An O atom (bonded to 1 In and 3 Zn; 2.71 Å from the defect) at interstitial H (charge +1; as a hydroxyl; nearest metals Zn at 2.5 Å, In at 2.7 Å, Zn at 2.7 Å, In at 2.8 Å and Zn at 2.8 Å) in amorphous InGaZnO_x (In/Ga/Zn molar ratio 3/1/1) was studied in r2SCAN meta-GGA (remark: such values missed their lab check; a learned potential made the glass), where its C_Q(¹⁷O) equals 2.06 MHz and its electric-field-gradient (EFG) asymmetry η equals 0.32. A Ga atom (neighbours O at 1.85, 1.87, 1.96 and 2.11 Å; H at 1.61 Å; nearest metal Ga at 2.72 Å; 1.61 Å from the defect) at interstitial H (charge -1; as H on metal; nearest metals Ga at 1.6 Å, Ga at 1.8 Å, Ga at 2.6 Å, Zn at 2.7 Å and Zn at 3.4 Å) in a-InGaZnO4 at a low density of 5.24 g/cm³ was studied in LAK on r²SCAN geometries (remark: such values missed their lab check; a learned potential made the glass; usually not the lowest form at this charge), where its ⁷¹Ga quadrupolar coupling constant C_Q equals -22.6 MHz and its electric-field-gradient (EFG) asymmetry η equals 0.20. Within r²SCAN+rVV10 with HSE06 band edges, an iron interstitial defect in aluminum antimonide (space group F-43m) (remark: a lower state may be missing; such peaks were too low in GaN) is found to have a vertical emission energy for radiative hole capture by the 0 state of 0.77 eV. the gas-phase dissociative ionization e⁻ + SnH(vinyl) → SnH + C2H3⁺ + 2 e⁻ was studied in B2GP-PLYP-D3(BJ)//ωB97X-D3(BJ) (remark: not checked against measurements), where its thermochemical onset at 0 K equals 11.34 eV. A Ga atom (neighbours O at 1.79, 1.80 and 1.86 Å; nearest metal Ga at 3.03 Å; 2.61 Å from the defect) at an O vacancy holding one H (charge 0; as H on metal; the missing O was bonded to 1 In and 2 Ga; nearest metals Ga at 1.9 Å, In at 2.1 Å, Ga at 2.6 Å, Zn at 2.7 Å and In at 3.3 Å) in amorphous In-Ga-Zn oxide (In:Ga:Zn = 1:2:1) was studied in HSE06 on r²SCAN geometries (remark: not checked against measurements; a learned potential made the glass; this method's Ga and In couplings were 30 to 70% too small in two measured radicals; the isotropic part lacks core polarization; this form is never the stable one in HSE06), where its A_iso(⁶⁹Ga) equals 571 MHz, its smallest-magnitude principal value of the ⁶⁹Ga hyperfine tensor equals 528 MHz, its principal ⁶⁹Ga hyperfine coupling constant of intermediate magnitude equals 529 MHz and its largest-magnitude principal component of the gallium-69 hyperfine interaction equals 655 MHz. Within DFT (PBEsol), extra O atom at an interstitial site in an W(110)/a-Al2O3/W(110) sandwich (N = 8.8×10¹³ cm⁻², inside the electrode at 3.5 Å from interface 1) (remark: one site in one model) is found to have a Bader charge of the O atom of -1.29 e. The reaction Hf(OiPr)4 → C12H27HfO4* + H* (by C-H scission; Hf(OiPr)4 = tetraisopropoxohafnium) at a full inhibitor layer of butanethiol (bound by BuSH → C4H9* + S* + ½ H2; 2.7 per nm²) on clean W(110) (10 Pa gas pressure, 1.48 nm² cell) was studied in transition-state theory on rev-vdW-DF2//r²SCAN+rVV10 (remark: not checked against measurements; an unconfirmed saddle; assumes that the H is carried off; its electronic state is in doubt; with estimated vibrations), where its log10 of the net rate per site in s⁻¹ at 150 °C, ignoring competing reactions equals -11.3, its log10 of the net rate per site in s⁻¹ at 250 °C, ignoring competing reactions equals -10.4 and its log10 of the net rate per site in s⁻¹ at 350 °C, ignoring competing reactions equals -9.8. the gas-phase dissociative electron attachment e⁻ + InCl2(NHtBu) → InCl(NHtBu)⁻ + Cl was studied in B2GP-PLYP-D3(BJ)//ωB97X-D3(BJ) (remark: not checked against measurements), where its thermochemical onset at 0 K equals 1.19 eV. Within scalar-relativistic ωB97M-V, a single gas-phase pair of neutral Kr and Zr atoms (head-on approach along the lowest potential curve found, at the stated c.m. energy) (remark: not checked against measurements) is found to have a turning-point distance for a collision energy of 1 eV of 2.420 Å, a turning-point distance for a collision energy of 3 eV of 2.126 Å, a turning-point distance for a collision energy of 10 eV of 1.804 Å, a turning-point distance for a collision energy of 30 eV of 1.500 Å, a turning-point distance for a collision energy of 100 eV of 1.178 Å and a turning-point distance for a collision energy of 300 eV of 0.895 Å. An O atom (bonded to 1 H at 0.98 Å, 1 Ga at 1.88 Å and 1 Zn at 2.02 Å; bonded to the added H; 2.2 Å into the amorphous InGaZnO4 from the interface) at Si on Ga's site with added H (charge +2; 2.2 Å into the amorphous InGaZnO4 from the interface) in a stack of a-Al2O3/a-InGaZnO4 stack was studied in HSE06 hybrid DFT (remark: one small model of the interface; includes a wider rearrangement of the stack), where its ground-state IAO charge of O equals -0.87 e. Within r2SCAN meta-GGA, the vacancy-mediated Ni self-diffusion jump in dinickel silicide (space group Pnma) (2.61 Å hop, Δr = (0.37, 0, 0.27) in fractional coordinates, Ni 4c site (NN Si, 2.32 Å) → Ni 4c site (NN Si, 2.29 Å)) (remark: not checked against measurements) is found to have an activation barrier for the jump of 1.37 eV and a backward hop barrier of 1.36 eV. Within r2SCAN meta-GGA, tungsten-doped R3m InGaZnO4 with a dopant concentration of 1.4×10²¹ cm⁻³ (11.1% of the zinc sites) (layered Ga/Zn ordering, periodically repeated neutral impurities of Cs symmetry, r2SCAN lattice of the pure host crystal, spin-orbit coupling not included) (remark: the same calculation in HSE06 missed its lab check) is found to have a shift of the absorption onset to higher energy on filling the rigid bands of the undoped host with as many electrons of 1.882 eV, a m*_opt (undoped host, rigid bands, same electron concentration) of 0.639 m0 and an unscreened plasma frequency ħω_p (rigid-band model of the undoped host, same electron density) of 2.42 eV. the gas-phase dissociative electron attachment e⁻ + SiF3(OiPr) → SiF3⁻ + OiPr was studied in r²SCAN-D4//ωB97X-D3(BJ) (remark: not checked against measurements), where its thermochemical onset at 0 K equals 2.99 eV. cyclo[CCHCHCHCH]* → CHCHCHCHC* on Ru(10-15) was studied in harmonic transition-state theory on rev-vdW-DF2 (remark: this method missed its lab check on barriers), where its lg(k_fwd/s⁻¹) at 200 °C equals 5.3, its lg(k_fwd/s⁻¹) at 300 °C equals 6.6, its lg(k_fwd/s⁻¹) at 400 °C equals 7.5 and its lg(k_rev/s⁻¹) at 300 °C equals 4.5. Ru (single atom) / free-standing pristine 1L 1T-SnS2 (relaxed adsorption geometry) was studied in r²SCAN+rVV10 (remark: this method missed its lab check), where its out-of-plane distance from the centre plane of the sheet equals 2.07 Å. An O atom (bonded to 4 In at 2.08 to 2.24 Å) in amorphous InGaZnO_x (In/Ga/Zn molar ratio 4/2/3) (defect-free, melt-quenched sample 5) was studied in LAK on r²SCAN geometries (remark: such values missed their lab check; a learned potential made the glass), where its C_Q(¹⁷O) equals 1.94 MHz. Ta2N (space group P-3m1) was studied in RPBE + Boltzmann transport (remark: the same calculation in r2SCAN missed its lab check), where its a-axis electron mean free path at 295 K, ρλ/ρph equals 5.65 nm, its c-axis electron mean free path at 295 K, ρλ/ρph equals 6.41 nm, its current-weighted average electronic mean free path in the a direction at 295 K equals 6.00 nm and its λe along c (current-weighted, T = 295 K) equals 6.65 nm. Within r²SCAN with HSE06 band edges, interstitial Pt in α-quartz SiO2 (space group P3221) (with the pure elements as reservoirs) (remark: a lower state may be missing; not checked against measurements) is found to have a formation energy with the Fermi level at midgap of 4.84 eV and an equilibrium charge state for a mid-gap Fermi level of 0.00 e. the reaction SiI3N(C(CH3)(NCH3))(CH3)* → Me-amd* + SiI3* on Ni/Si-terminated NiSi(111) (Me-amd: N,N'-dimethylacetamidinate) was studied in RPBE//rev-vdW-DF2 (remark: not checked against measurements; a lower, chelated state may have been missed), where its energy of reaction with all species adsorbed separately equals -2.08 eV. Within one-shot HSE06 on r²SCAN+rVV10 orbitals and geometries, an unsupported ultrathin film of rutile-phase SnO2 (P42/mnm) consisting of 6 cation planes parallel to (100) (2×1 in-plane cell, NH takes the place of 2 of the oxygen atoms per 30 Å² of each surface) (remark: not checked against measurements; sensitive to the arrangement of H; a one-shot gap may be too wide; the k-mesh can miss a band edge) is found to have an electron affinity of the surface with the higher vacuum level of 4.87 eV, an electron affinity (EA) on the lower-vacuum-level side of 3.82 eV and a calculated E_gap (counting any surface states) of 2.64 eV. the gas-phase reaction HfCl3(NHEt) → HfCl3 + NHEt was studied in CCSD(T)//PBE0-D3(BJ) (remark: not checked against measurements), where its ΔH_diss(298 K) of the bond equals 429.8 kJ/mol. The reaction HfCl4 → HfCl3* + Cl* at a full inhibitor layer of butanethiol (bound by BuSH → C4H9S* + H*; 5.1 per nm²) on pristine C54-TiSi2(001) (lateral cell area: 1.57 nm²) was studied in rev-vdW-DF2//r²SCAN+rVV10 (remark: not checked against measurements; other bonds change too; the inhibitors move aside, over an unknown barrier; the slab has a lower form), where its final-state energy with products adsorbed, relative to reactants at infinite separation equals 1.32 eV. Within r²SCAN+rVV10, the etch step (*N)2Si(OH)2 + H2O(g) → (*N)Si(OH)3 + *NH (H2O breaking the Si-N back bond, with a neighbouring group of the surface as the proton's relay; once the site has reacted with 1 H2O; the site also has a dative bond to *NH2) on β-Si3N4(0001) with 6.0 NH2 and 6.0 NH per nm² (1.50 nm² cell) (remark: other bonds change too) is found to have an equilibrium length of the product's new Si-O bond of 1.66 Å, a length of the new N-H bond in the product (shorter of two) of 1.02 Å and a length of the new N-H bond in the product (longer of two) of 1.02 Å. an antiparallel bilayer of HfSe2 in AbC AcB stacking (under a vertical pressure of 8 GPa, sites lettered from the bottom, anions in capitals) was studied in r²SCAN+rVV10 (remark: not checked against measurements), where its distance from the top atomic plane of the lower layer to the bottom atomic plane of the upper layer equals 2.627 Å, its dipole potential step (upper vacuum relative to lower vacuum) equals 76.3 mV, its ω_shear (rigid layers) equals 24.6 cm⁻¹, its interlayer breathing mode frequency in the rigid-layer approximation equals 56.1 cm⁻¹, its atom-averaged electrostatic potential of the upper layer minus that of the lower layer equals 56.2 mV and its Δne transferred from the lower to the upper layer equals -1.86 ×10¹² cm⁻². Within ωB97M-V/C-PCM//B3LYP-D4 with no outer waters, the reaction of aqueous GeF(OH)3(H2O) with HF to form GeF2(OH)2(H2O)2 (remark: not checked against measurements, and ωB97M-V/SMD's mean absolute error on binding constants is 8.1 log units) is found to have a logarithm of the equilibrium constant (log_10 K) at 25 °C of 0.0. Within rev-vdW-DF2//r²SCAN+rVV10, an inhibitor layer of iodoethane (bound by EtI → C2H5* + I*) on clean Cu(111) (lateral cell area: 1.48 nm²) (remark: r2SCAN+rVV10 missed its lab check on layers' densities and losses) is found to have a reaction energy per added molecule from 0 to 0.7 per nm² of -1.28 eV, a reaction energy per added molecule from 0.7 to 1.3 per nm² of -1.34 eV, a reaction energy per added molecule from 1.3 to 2 per nm² of -1.43 eV, a reaction energy per added molecule from 2 to 2.7 per nm² of -1.45 eV and a reaction energy per added molecule from 2.7 to 3.4 per nm² of -0.18 eV. Cleavage fracture on a (111) plane decorated with Li_Al substitutional defects in aluminum (space group Fm-3m) (Li coverage 3.63 atoms nm⁻² or 1 per 4 primitive 1×1 cells, no net cell charge, cleavage through a 2.30 Å interlayer gap) was studied in r2SCAN meta-GGA (remark: not checked against measurements), where its relaxed W_sep (total for the two surfaces) equals 1.739 J/m². one Y atom on free-standing monolayer 1H-MoS2 with two neighbouring S vacancies in the upper face (at the transition state for passing through) was studied in r²SCAN+rVV10 (remark: the top is a crossing of two electronic states), where its z − z_mid, with z_mid the mid-plane of the sheet equals -0.03 Å, its QB(Y) equals 1.61 e, its Hirshfeld moment on Y equals 0.10 μ_B, its total magnetisation equals 1 μ_B, its minimum Y–S distance equals 2.56 Å and its minimum Y–Mo distance equals 2.74 Å. Within r2SCAN meta-GGA, Re at the coincidence interface of Mo(110) with Al-terminated α-Al2O3(0001) (substituting on the most open Mo site, one solute atom per 0.77 nm², matched at 11:4 surface cells, rotated by 7.1°, Al2O3 strained by 2.4% and -3.9%) (remark: not checked against measurements; an idealized interface, with no sites tried inside the Al2O3; the cell's two interfaces act on each other across the thin layer) is found to have an impurity segregation energy with respect to the substitutional position in bulk Mo (negative = attractive) of -0.11 eV. The reaction Ge2H6 → GeH2(GeH3)* + H* on germanium (100) surface, 2×1 dimer reconstruction, with one hydrogen atom on each dimer atom (10 Pa gas pressure, 1.28 nm² cell) was studied in transition-state theory on rev-vdW-DF2//r²SCAN+rVV10 (remark: this method missed its lab check on sticking probabilities; with estimated vibrations), where its log10 of the net rate per site in s⁻¹ at 150 °C, ignoring competing reactions equals -14.8, its log10 of the net rate per site in s⁻¹ at 250 °C, ignoring competing reactions equals -11.7, its log10 of the net rate per site in s⁻¹ at 350 °C, ignoring competing reactions equals -9.7 and its log10 of the net rate per site in s⁻¹ at 450 °C, ignoring competing reactions equals -9.2. gaseous MgI⁺ (singlet, cation of: magnesium monoiodide) was studied in ωB97X-D3(BJ), where its ZPE correction equals 0.026 eV and its harmonic vibrational frequency equals 413 cm⁻¹. Within r2SCAN meta-GGA, an interstitial H2 molecule in amorphous In-Zn oxide (In:Zn = 1:1) (Fermi level at the conduction band minimum, against H2 gas) (remark: a learned potential made the glass; not checked against measurements) is found to have a standard deviation of the formation energy across sites next to voids where H2 remains intact (q = 0) of 0.10 eV.